Calculated properties

[r²SCAN with half a core hole] amorphous In-Ga-O with In:Ga = 1:2, O atom (neighbours Ga at 1.84 Å (which has 4 O), Ga at 2.17 Å (5 O), In at 2.19 Å (7 O), In at 2.34 Å (5 O)), defect-free quenched model 4 in its rearranged, lower-energy state, convolved with a 1 eV broadening function, energy axis calibrated on the observed ZnO peak (remark: such values missed their lab check; a learned potential made the glass): onset of the O K-edge absorption (where the cross-section reaches 0.25 Mb) = 532.16 eV, centroid of the O K-edge absorption (over 528 to 548 eV) = 538.75 eV, peak energy of the O K-edge absorption (1st of 2 peaks) = 534.0 eV, peak energy of the O K-edge absorption (2nd of 2 peaks) = 540.6 eV